First-principles data

formula & symmetry & case & method & energy relative to the P321 order [meV/atom] \\
\hline
ordered Ge0.5Si0.5O2 & P3 & P3 site ordering, fraction of unlike pairs = 50% & PBE & 4.328 \\